{"formula": "BAs(110) with a Pb(001) overlayer", "xc": "r²SCAN+rVV10", "metal–substrate distance [Å]": 2.22}
{"formula": "film of tetragonal TaAs(101) on wurtz-stannite Cu2MgSiS4(110)", "xc": "r²SCAN+rVV10", "remark": "this method failed a lab check: work of separation", "ideal work of separation (W_sep) [J m-2]": 0.72}